Relaxed structures from a DFT study of O3 adsorbed on 4H-SiC(000-1), with one H on each top C atom

They can include metastable forms and reference structures, such as a clean host or a free molecule. Learned potentials proposed many of the starting structures, and made any amorphous part.

A slab (C48H24O3Si48), relaxed in r2SCAN+rVV10 with the first 36 atoms held:
123
Lattice="10.6518 0 0 -5.3259 9.2248 0 0 0 28" pbc="T T F"
H 0 0 5
H 5.326 0 5
H 2.663 1.537 5
H 7.989 1.537 5
H 0 3.075 5
H 5.326 3.075 5
H -2.663 4.612 5
H 2.663 4.612 5
H 0 6.15 5
H 5.326 6.15 5
H -2.663 7.687 5
H 2.663 7.687 5
Si 0 0 6.491
Si 5.326 0 6.491
Si 2.663 1.537 6.491
Si 7.989 1.537 6.491
Si 0 3.075 6.491
Si 5.326 3.075 6.491
Si -2.663 4.612 6.491
Si 2.663 4.612 6.491
Si 0 6.15 6.491
Si 5.326 6.15 6.491
Si -2.663 7.687 6.491
Si 2.663 7.687 6.491
C 3.551 0 7.114
C 8.877 0 7.114
C 0.888 1.537 7.114
C 6.213 1.537 7.114
C -1.775 3.075 7.114
C 3.551 3.075 7.114
C 0.888 4.612 7.114
C 6.213 4.612 7.114
C -1.775 6.15 7.114
C 3.551 6.15 7.114
C -4.438 7.687 7.114
C 0.888 7.687 7.114
Si 3.551 0.001 9.006
Si 8.877 0.001 9.006
Si 0.888 1.538 9.006
Si 6.214 1.538 9.006
Si -1.775 3.076 9.006
Si 3.551 3.076 9.005
Si 0.888 4.613 9.006
Si 6.214 4.613 9.006
Si -1.775 6.151 9.006
Si 3.551 6.151 9.006
Si -4.438 7.688 9.006
Si 0.888 7.688 9.006
C -0.001 0 9.64
C 5.326 0 9.64
C 2.663 1.538 9.64
C 7.989 1.537 9.64
C 0 3.075 9.64
C 5.326 3.075 9.64
C -2.663 4.612 9.64
C 2.663 4.612 9.64
C 0 6.149 9.64
C 5.326 6.15 9.64
C -2.663 7.687 9.639
C 2.663 7.687 9.64
Si 0.001 0.002 11.525
Si 5.327 0.002 11.526
Si 2.664 1.54 11.525
Si 7.989 1.539 11.526
Si 0 3.077 11.526
Si 5.327 3.077 11.526
Si -2.662 4.615 11.526
Si 2.664 4.615 11.526
Si 0.001 6.152 11.526
Si 5.328 6.152 11.526
Si -2.662 7.689 11.526
Si 2.664 7.689 11.526
C 1.774 0.002 12.151
C 7.101 0.001 12.156
C -0.888 1.538 12.155
C 4.438 1.538 12.156
C 1.775 3.076 12.155
C 7.101 3.076 12.154
C -0.887 4.613 12.155
C 4.439 4.613 12.155
C -3.55 6.151 12.154
C 1.776 6.15 12.154
C -0.887 7.688 12.153
C 4.438 7.688 12.155
Si 7.101 3.076 14.048
Si 1.773 6.149 14.049
Si -3.551 9.223 14.045
Si 4.438 1.535 14.052
Si 9.764 1.536 14.051
Si 1.775 3.074 14.05
Si -0.888 4.614 14.051
Si 4.439 4.613 14.051
Si -3.551 6.152 14.052
Si -0.89 7.686 14.05
Si 4.439 7.686 14.051
Si 1.773 9.223 14.052
C 0.001 0 14.642
C 5.325 -0.001 14.644
C 2.662 1.536 14.641
C 7.988 1.538 14.642
C 0 3.075 14.643
C 5.326 3.075 14.642
C -2.663 4.612 14.641
C 2.663 4.613 14.642
C 5.326 6.15 14.642
C 0.001 6.151 14.639
C -2.663 7.69 14.633
C 2.663 7.687 14.643
H 2.662 1.528 15.742
H 7.987 1.54 15.743
H -0.001 3.077 15.744
H 5.329 3.078 15.743
H 2.662 4.615 15.743
H 7.978 4.612 15.741
H -0.002 6.168 15.74
H 5.342 6.155 15.743
H -2.665 7.713 15.734
H 2.661 7.686 15.743
H -5.316 9.219 15.742
H -0.01 9.215 15.745
O -3.404 6.516 17.637
O -1.325 7.201 17.67
O -2.163 6.241 17.837

A slab (C48H24O3Si48), relaxed in r2SCAN+rVV10 with the first 36 atoms held:
123
Lattice="10.6518 0 0 -5.3259 9.2248 0 0 0 28" pbc="T T F"
H 0 0 5
H 5.326 0 5
H 2.663 1.537 5
H 7.989 1.537 5
H 0 3.075 5
H 5.326 3.075 5
H -2.663 4.612 5
H 2.663 4.612 5
H 0 6.15 5
H 5.326 6.15 5
H -2.663 7.687 5
H 2.663 7.687 5
Si 0 0 6.491
Si 5.326 0 6.491
Si 2.663 1.537 6.491
Si 7.989 1.537 6.491
Si 0 3.075 6.491
Si 5.326 3.075 6.491
Si -2.663 4.612 6.491
Si 2.663 4.612 6.491
Si 0 6.15 6.491
Si 5.326 6.15 6.491
Si -2.663 7.687 6.491
Si 2.663 7.687 6.491
C 3.551 0 7.114
C 8.877 0 7.114
C 0.888 1.537 7.114
C 6.213 1.537 7.114
C -1.775 3.075 7.114
C 3.551 3.075 7.114
C 0.888 4.612 7.114
C 6.213 4.612 7.114
C -1.775 6.15 7.114
C 3.551 6.15 7.114
C -4.438 7.687 7.114
C 0.888 7.687 7.114
Si 3.553 -0.001 9.006
Si 8.878 -0.001 9.006
Si 0.889 1.537 9.006
Si 6.215 1.537 9.005
Si -1.774 3.075 9.006
Si 3.552 3.074 9.005
Si 0.889 4.612 9.005
Si 6.215 4.612 9.005
Si -1.774 6.149 9.005
Si 3.552 6.149 9.005
Si -4.437 7.687 9.006
Si 0.889 7.686 9.005
C 0 0 9.64
C 5.327 0 9.64
C 2.663 1.537 9.641
C 7.989 1.537 9.64
C 0.001 3.074 9.64
C 5.326 3.074 9.64
C -2.663 4.612 9.64
C 2.663 4.612 9.639
C 0 6.149 9.639
C 5.326 6.15 9.64
C -2.663 7.687 9.64
C 2.664 7.687 9.639
Si 2.666 1.536 11.527
Si 7.992 1.536 11.526
Si 0.002 3.074 11.525
Si 5.329 3.073 11.526
Si -2.659 4.611 11.525
Si 2.666 4.611 11.525
Si 0.003 6.148 11.525
Si 5.329 6.148 11.525
Si -2.659 7.686 11.525
Si 2.666 7.685 11.525
Si -5.323 9.223 11.526
Si 0.003 9.223 11.525
C -0.887 1.536 12.155
C 4.44 1.536 12.155
C 1.776 3.074 12.155
C 7.103 3.074 12.155
C -0.887 4.61 12.152
C 4.441 4.612 12.153
C -3.549 6.149 12.155
C 1.777 6.148 12.152
C -0.886 7.687 12.152
C 4.44 7.686 12.155
C -3.549 9.224 12.155
C 1.777 9.223 12.155
Si 4.438 1.536 14.05
Si -0.885 4.613 14.05
Si 4.437 4.612 14.047
Si 1.771 6.147 14.05
Si -0.886 7.682 14.048
Si 4.436 7.685 14.05
Si -3.551 9.223 14.05
Si 1.775 9.221 14.05
Si 9.763 1.537 14.05
Si 1.772 3.074 14.052
Si 7.102 3.075 14.05
Si -3.55 6.148 14.05
C 2.664 1.536 14.642
C 7.989 1.535 14.643
C 0 3.072 14.642
C 5.326 3.074 14.642
C -2.661 4.61 14.643
C 2.665 4.609 14.64
C -0.001 6.149 14.633
C 5.327 6.148 14.642
C -2.662 7.686 14.642
C 2.663 7.684 14.641
C -5.326 9.223 14.643
C 0 9.223 14.642
H 2.663 1.536 15.743
H 7.991 1.536 15.743
H -0.004 3.078 15.743
H 5.325 3.076 15.743
H -2.649 4.612 15.744
H 2.666 4.613 15.74
H 0.012 6.128 15.732
H 5.321 6.145 15.743
H -2.657 7.684 15.742
H 2.655 7.669 15.742
H 0.002 9.217 15.742
H 5.325 9.224 15.744
O -0.067 4.415 17.68
O 1.74 5.652 17.656
O 1.128 4.616 18.111

A slab (C48H24O3Si48), relaxed in r2SCAN+rVV10 with the first 36 atoms held:
123
Lattice="10.6518 0 0 -5.3259 9.2248 0 0 0 28" pbc="T T F"
H 0 0 5
H 5.326 0 5
H 2.663 1.537 5
H 7.989 1.537 5
H 0 3.075 5
H 5.326 3.075 5
H -2.663 4.612 5
H 2.663 4.612 5
H 0 6.15 5
H 5.326 6.15 5
H -2.663 7.687 5
H 2.663 7.687 5
Si 0 0 6.491
Si 5.326 0 6.491
Si 2.663 1.537 6.491
Si 7.989 1.537 6.491
Si 0 3.075 6.491
Si 5.326 3.075 6.491
Si -2.663 4.612 6.491
Si 2.663 4.612 6.491
Si 0 6.15 6.491
Si 5.326 6.15 6.491
Si -2.663 7.687 6.491
Si 2.663 7.687 6.491
C 3.551 0 7.114
C 8.877 0 7.114
C 0.888 1.537 7.114
C 6.213 1.537 7.114
C -1.775 3.075 7.114
C 3.551 3.075 7.114
C 0.888 4.612 7.114
C 6.213 4.612 7.114
C -1.775 6.15 7.114
C 3.551 6.15 7.114
C -4.438 7.687 7.114
C 0.888 7.687 7.114
Si 3.552 0 9.005
Si 8.878 0 9.006
Si 0.889 1.537 9.006
Si 6.215 1.537 9.006
Si -1.774 3.075 9.006
Si 3.552 3.075 9.006
Si 0.889 4.612 9.006
Si 6.215 4.612 9.006
Si -1.774 6.15 9.006
Si 3.552 6.15 9.005
Si -4.437 7.687 9.006
Si 0.889 7.687 9.006
C 0 -0.001 9.64
C 5.326 0 9.64
C 2.663 1.537 9.64
C 7.988 1.537 9.64
C 0 3.075 9.639
C 5.326 3.075 9.641
C -2.663 4.612 9.64
C 2.663 4.613 9.64
C 5.326 6.15 9.64
C 0 6.15 9.64
C -2.663 7.687 9.64
C 2.663 7.687 9.64
Si 0.003 0.001 11.526
Si 5.329 -0.001 11.526
Si 2.666 1.537 11.525
Si 7.993 1.538 11.526
Si 0.002 3.075 11.526
Si 5.329 3.075 11.527
Si -2.659 4.612 11.526
Si 2.666 4.613 11.525
Si 0.003 6.149 11.526
Si 5.329 6.15 11.526
Si -2.66 7.688 11.526
Si 2.666 7.687 11.526
C 1.776 0 12.156
C 7.102 -0.001 12.154
C -0.887 1.537 12.153
C 4.439 1.537 12.156
C 1.778 3.075 12.151
C 7.102 3.075 12.156
C -0.887 4.613 12.153
C 4.439 4.612 12.156
C 1.776 6.15 12.156
C -3.55 6.15 12.154
C -0.887 7.687 12.156
C 4.439 7.687 12.156
Si 7.1 0.001 14.05
Si 1.77 3.075 14.046
Si 7.1 6.148 14.05
Si 1.771 0.001 14.053
Si -0.889 1.54 14.053
Si 4.435 1.537 14.052
Si 7.101 3.075 14.054
Si -0.889 4.609 14.053
Si 4.435 4.612 14.052
Si 1.771 6.149 14.053
Si -0.89 7.685 14.053
Si 4.436 7.689 14.053
C -0.002 0.001 14.644
C 5.325 -0.001 14.643
C 2.661 1.538 14.642
C 7.988 1.536 14.641
C 0.002 3.075 14.631
C 5.325 3.075 14.644
C -2.664 4.613 14.641
C 2.661 4.611 14.642
C -0.002 6.149 14.644
C 5.325 6.15 14.643
C -2.664 7.687 14.643
C 2.662 7.687 14.643
H -0.008 0.018 15.745
H 5.329 -0.001 15.744
H 2.652 1.544 15.743
H 8.004 1.529 15.741
H 0.012 3.075 15.732
H 5.327 3.075 15.745
H -2.647 4.621 15.741
H 2.652 4.606 15.743
H -0.008 6.132 15.745
H 5.329 6.15 15.744
H -2.664 7.682 15.744
H 2.662 7.692 15.744
O -0.913 1.973 17.605
O -0.925 4.171 17.607
O -1.571 3.068 17.8

A slab (C48H24O3Si48), relaxed in r2SCAN+rVV10 with the first 36 atoms held:
123
Lattice="10.6518 0 0 -5.3259 9.2248 0 0 0 28" pbc="T T F"
H 0 0 5
H 5.326 0 5
H 2.663 1.537 5
H 7.989 1.537 5
H 0 3.075 5
H 5.326 3.075 5
H -2.663 4.612 5
H 2.663 4.612 5
H 0 6.15 5
H 5.326 6.15 5
H -2.663 7.687 5
H 2.663 7.687 5
Si 0 0 6.491
Si 5.326 0 6.491
Si 2.663 1.537 6.491
Si 7.989 1.537 6.491
Si 0 3.075 6.491
Si 5.326 3.075 6.491
Si -2.663 4.612 6.491
Si 2.663 4.612 6.491
Si 0 6.15 6.491
Si 5.326 6.15 6.491
Si -2.663 7.687 6.491
Si 2.663 7.687 6.491
C 3.551 0 7.114
C 8.877 0 7.114
C 0.888 1.537 7.114
C 6.213 1.537 7.114
C -1.775 3.075 7.114
C 3.551 3.075 7.114
C 0.888 4.612 7.114
C 6.213 4.612 7.114
C -1.775 6.15 7.114
C 3.551 6.15 7.114
C -4.438 7.687 7.114
C 0.888 7.687 7.114
Si 3.551 0.001 9.006
Si 8.877 0.001 9.005
Si 0.888 1.538 9.006
Si 6.214 1.538 9.006
Si -1.774 3.076 9.006
Si 3.552 3.076 9.005
Si 0.888 4.613 9.006
Si 6.214 4.613 9.006
Si -1.774 6.151 9.006
Si 3.552 6.151 9.006
Si -4.437 7.688 9.006
Si 0.888 7.688 9.006
C -0.001 0 9.64
C 5.326 0 9.64
C 2.663 1.538 9.64
C 7.989 1.537 9.64
C 0 3.074 9.641
C 5.326 3.075 9.64
C -2.663 4.612 9.64
C 2.663 4.612 9.64
C 0 6.149 9.64
C 5.326 6.149 9.64
C -2.663 7.687 9.639
C 2.663 7.687 9.64
Si 0.002 0.002 11.525
Si 5.327 0.002 11.526
Si 2.665 1.54 11.525
Si 7.99 1.54 11.526
Si 0.001 3.078 11.527
Si 5.327 3.077 11.526
Si -2.662 4.615 11.526
Si 2.665 4.615 11.526
Si 0.001 6.153 11.526
Si 5.329 6.152 11.526
Si -2.661 7.689 11.526
Si 2.665 7.69 11.526
C 1.775 0.002 12.151
C 7.102 0 12.156
C -0.887 1.538 12.156
C 4.439 1.538 12.156
C 1.776 3.076 12.156
C 7.101 3.075 12.154
C -0.887 4.613 12.156
C 4.439 4.613 12.156
C -3.55 6.15 12.154
C 1.777 6.15 12.154
C -0.886 7.688 12.153
C 4.439 7.688 12.156
Si 7.101 3.075 14.05
Si 1.772 6.148 14.05
Si -3.55 9.22 14.046
Si 4.437 1.533 14.053
Si 9.763 1.534 14.052
Si 1.775 3.072 14.052
Si -0.89 4.612 14.053
Si 4.439 4.612 14.053
Si -3.55 6.15 14.053
Si -0.892 7.685 14.053
Si 4.439 7.684 14.053
Si 1.772 9.222 14.053
C 0.001 -0.001 14.642
C 2.662 1.535 14.642
C 7.988 1.537 14.643
C 0 3.074 14.644
C 5.326 3.074 14.643
C 2.663 4.612 14.643
C 7.988 4.611 14.641
C 0.001 6.149 14.64
C 5.327 6.149 14.644
C -2.664 7.689 14.631
C 2.663 7.686 14.643
C -0.001 9.223 14.644
H 2.662 1.525 15.743
H 7.987 1.539 15.744
H -0.001 3.076 15.745
H 5.33 3.077 15.744
H 2.662 4.615 15.744
H 7.973 4.621 15.741
H -0.001 6.168 15.741
H 5.345 6.152 15.745
H -2.668 7.7 15.732
H 2.659 7.684 15.744
H -5.315 9.218 15.743
H -0.012 9.209 15.745
O -3.191 6.363 17.605
O -1.258 7.408 17.608
O -1.915 6.311 17.799
